First-principles data

r2SCAN run on lithium zinc phosphide Li6Zn2P (P-3m1, No. 164) finished: density ρ = 2.69 g/cm^3, E_hull (compound itself excluded from the hull) = 24 meV atom⁻¹, cohesive energy (E_coh) = 2.18 eV atom⁻¹, Fermi-level density of states = 0.14 per eV per atom
r2SCAN run on Al7 K1 Mg1 Nb8 O48 Sr15 (R3m, No. 160) finished: density ρ = 5.36 g/cm^3, E_hull (compound itself excluded from the hull) = 25 meV atom⁻¹, cohesive energy (E_coh) = 6.22 eV atom⁻¹, Fermi-level density of states = 0.31 per eV per atom
HSE06 run on Ba2CeThO6 (P21/c) finished: calculated bandgap energy = 4.09 eV
vdW-DF3-opt2 run on Ge7 S8 Tl2 (P21/c, No. 14) finished: calculated bandgap energy = 0.62 eV
r2SCAN run on scandium molybdenum gallium germanide ScMoGaGe3 (C2, No. 5), (100) surface finished: surface energy σ = 1.22 J/m^2
r2SCAN run on zirconium titanium oxide ZrTi8O6 (P2/m, No. 10) finished: rigidity modulus = 116 GPa, Young's modulus = 288 GPa
r2SCAN+rVV10 run on cesium rubidium lithium telluride Cs4RbLi4Te4 (I4/mmm, No. 139) finished: density ρ = 3.84 g/cm^3, E_hull (compound itself excluded from the hull) = 29 meV atom⁻¹, cohesive energy (E_coh) = 2.72 eV atom⁻¹, Fermi-level density of states = 0.10 per eV per atom
r2SCAN run on indium hafnium sulfide InHf3S6 (P-31m, No. 162) finished: density ρ = 5.27 g/cm^3, E_hull (compound itself excluded from the hull) = 34 meV atom⁻¹, cohesive energy (E_coh) = 5.51 eV atom⁻¹, Fermi-level density of states = 0.31 per eV per atom